Pt5Ni3 [Cmmm], spins ferromagnetic by DFT (PBEsol) -> lattice parameter a 7.395 Å, b-axis length 7.658 Å, lattice parameter c 3.791 Å, calculated density 17.81 g/cm^3, mean nearest-neighbor separation 2.615 Å
Nb1 Pt4 S6 Se4 [P3m1], ε_[11-20] = +0.8%, uniaxial by r2SCAN+rVV10 -> volume per atom 20.2 A^3/atom